First-principles data

1. amorphous In-Zn oxide (In:Zn = 5:1), O atom (bonded to 2 In and 2 Zn; 3.10 Å from the defect) at an O vacancy holding one H (charge +1; as H on metal; the missing O was bonded to 2 In and 1 Zn; nearest metals Zn at 1.9 Å, In at 2.2 Å, In at 2.6 Å, Zn at 2.7 Å and In at 3.3 Å): HSE06 on r2SCAN geometries (remark: such values missed their lab check; a learned potential made the glass; includes a lasting rearrangement of the glass) ¹⁷O quadrupole coupling C_Q (eQV_zz/h) -3.83 MHz
2. amorphous ternary oxide containing gallium and zinc in a mole ratio of 2 to 1, O atom (bonded to 2 Ga and 1 Zn; 3.81 Å from the defect) at interstitial H (charge +1; as a hydroxyl; nearest metals Ga at 2.3 Å, Zn at 2.4 Å, Ga at 2.5 Å, Ga at 2.5 Å and Zn at 2.6 Å): LAK on r2SCAN geometries (remark: such values missed their lab check; a learned potential made the glass) ¹⁷O quadrupole coupling C_Q (eQV_zz/h) 4.98 MHz
3. amorphous In2O3, O atom (bonded to 3 In; 3.68 Å from the defect) at interstitial H (charge -1; as a hydroxyl; nearest metals In at 2.5 Å, In at 2.7 Å, In at 2.9 Å, In at 2.9 Å and In at 3.1 Å): DFT-r2SCAN (remark: such values missed their lab check; a learned potential made the glass; the structure isn't a minimum in HSE06; it may ionize in a larger cell; metals trap two of the electrons, and in HSE06 such forms are almost never as stable as charge +1) ¹⁷O quadrupole coupling C_Q (eQV_zz/h) 5.55 MHz, quadrupolar asymmetry parameter ηQ 0.22
4. amorphous ternary oxide containing indium and gallium in a mole ratio of 2 to 1, O atom (bonded to 2 In and 1 Ga; 2.75 Å from the defect) at an O vacancy holding one H (charge +1; as H on metal; the missing O was bonded to 2 In and 1 Ga; nearest metals In at 1.9 Å, Ga at 2.0 Å, In at 2.5 Å, In at 3.4 Å and In at 3.4 Å): DFT-r2SCAN (remark: such values missed their lab check; a learned potential made the glass) ¹⁷O quadrupole coupling C_Q (eQV_zz/h) 4.23 MHz, quadrupolar asymmetry parameter ηQ 0.45